Simulation summary

Q: What does SG4 give for Zn5S2Se2Te (R3m) (remark: doubtful: the gap is so narrow that the bands may be inverted)?
A: The CBM effective mass is 0.11 m0.

Q: What does PET-OMat-S (machine-learned potential) give for BaCu2Ge2Sc (P-3m1, #164)?
A: The arithmetic mean of the Voigt and Reuss shear moduli is 42.30 GPa, the VRH-averaged elastic modulus E is 104.7 GPa, the single-crystal elastic constant C11 is 149.2 GPa, the single-crystal elastic constant C12 is 42.23 GPa, the single-crystal elastic constant C13 is 27.44 GPa and the single-crystal elastic constant C33 is 113.1 GPa.

Q: What does PET-MAD-S 1.6 (machine-learned potential) give for Al3Bi3Ga2P2 (R3m, #160)?
A: The arithmetic mean of the Voigt and Reuss shear moduli is 30.44 GPa, the VRH-averaged elastic modulus E is 77.02 GPa, the single-crystal elastic constant C11 is 97.23 GPa, the single-crystal elastic constant C12 is 33.45 GPa, the single-crystal elastic constant C13 is 28.97 GPa and the single-crystal elastic constant C33 is 115.2 GPa.

Q: What does r2SCAN give for CoMgZr (Cmcm, #63) (at 6 GPa) (remark: without LO-TO splitting)?
A: The ω_max(Γ) is 312 cm⁻¹.

Task: estimate the PET-OMat-S (machine-learned potential) result for AlGeSiZr2 (Imm2, #44).
Answer: formation energy per atom -0.69 eV atom⁻¹

Q: What does PBEsol give for SrAlGaB2O7 (R3) (+1.5% biaxial strain in the (0001) plane) (remark: without LO-TO splitting)?
A: The ω_max(Γ) is 1250 cm⁻¹.

Q: What does EAM (force field) give for D022 tantalum trialuminide (I4/mmm, #139) (-0.5% biaxial strain in the (100) plane) (remark: without LO-TO splitting)?
A: The ω_max(Γ) is 274 cm⁻¹.

Q: What does vdW-DF2 give for GeS4Se2V2 (P-3m1, #164)?
A: The magnetic moment per atom is 0.22 μB/atom.

Q: What does PET-MAD-S 1.6+D3(BJ) (machine-learned potential) give for CsPbSb (P6_3mc, #186) (remark: without LO-TO splitting)?
A: The ω_max(Γ) is 142 cm⁻¹.

Q: What does r2SCAN give for AgAsBa (P-6m2, #187) (remark: doubtful: so small a gap may close between the k-points)?
A: The calculated electronic band gap is 0.05 eV.

Q: What does r²SCAN+D3(BJ)-ATM give for Pd2SnTi (P4/mmm, #123)?
A: The density of states N(E) averaged over approximately E_F ± 0.2 eV is 0.321 states/eV per atom and the Fermi velocity averaged over the Fermi surface is 5.569 10⁵ m/s.

Q: What does r2SCAN give for Al2Cs2P2S (C2/m, #12)?
A: The calculated electronic band gap is 2.18 eV.

Task: estimate the r2SCAN result for As2B3Sb (P3m1, #156) (-1.5% biaxial strain in the (10-10) plane) (remark: without LO-TO splitting).
Answer: ω_max(Γ) 725 cm⁻¹

Task: estimate the BLYP result for Ba2TiSnO6 (Fm-3m) (at 3 GPa).
Answer: atomic volume 14.1 Å³ per atom

Task: estimate the r2SCAN result for CsI2In (C2/c, #15) (remark: without LO-TO splitting).
Answer: ω_max(Γ) 84 cm⁻¹

Task: estimate the DD-RSH-CAM result for AlCl3 (aluminum chloride) (R-3, #148) (at 4.5 GPa).
Answer: calculated lowest direct band-gap energy E_dir 8.665 eV